DFT results

According to DFT-r2SCAN, neutral V_P in Ba2 Bi1 Ca2 O1 P1 (I4mm, No. 107) (35-atom simulation cell) has a theoretical widest gap near the Fermi level of 0.301 eV and a theoretical gap between filled and empty levels of 0.000 eV. According to rev-vdW-DF2, Sn_P in B1 Ga1 P1 Sb1 (P3m1, No. 156) (1 in every 9 substituted) (remark: doubtful: it includes the strain energy of another functional's geometry) has a substitution energy of 1.94 eV. At the r2SCAN+rVV10 level, Ni substituting for Ge (site 1 of 2) in Ge (P43212) (1 in 48) shows a theoretical gap between filled and empty levels of 0.107 eV. At the DFT-HSE06 level, Cu2 Rh2 Zn3 (R-3m, No. 166) shows a bulk modulus of 145 GPa.